First-principles data

Crystal  Symmetry  Functional  Result
YAgTe2  P-421m  r2SCAN and r2SCAN+rVV10  refractive index for light polarized perpendicular to the c axis 3.167; refractive index for light polarized along the c axis 3.025
Cu2InAlSe2S2  C2  r2SCAN  refractive index for light polarized along the b axis 2.761; refractive index for light polarized along the c axis 2.762; refractive index for light polarized at θ = 45° from z and φ = 0° from x 2.783